compound & space group & case & method & remark & isotropic hyperfine constant a(²⁹Si) [MHz] & anisotropic part b of the silicon-29 hyperfine interaction (where A∥ = a + 2b) [MHz] \\
\hline
diamond cubic silicon & Fd-3m, no. 227 & S_Si-Ge_Si, charge +1, spin 1/2, about C3v symmetry, nucleus: Si with 4 Si at 2.35 to 2.36 Å, 3.87 Å from the atom with the most spin, mean of 6 alike & HSE06 & the isotropic part lacks core polarization & -6.32 & -0.52 \\
4H-silicon carbide & P63mc, no. 186 & vanadium replacing Si neighboring a Si-on-C antisite, 4H polytype, charge +2, spin 1/2, on the hexagonal site of C and the hexagonal site of Si, about Cs symmetry, nucleus: Si with 3 C at 1.77 to 1.92 Å and 1 V at 2.17 Å, 2.17 Å from the atom with the most spin, mean of 3 alike & PBEsol on HSE06 geometries & the isotropic part lacks core polarization & 23.2 & 2.50 \\